At the GW (G0W0@PBE) level, Al3PAs2 (I-4m2, #119) ([100] axis strained uniaxially by -1.5%) shows a calculated lowest direct bandgap of 2.435 eV.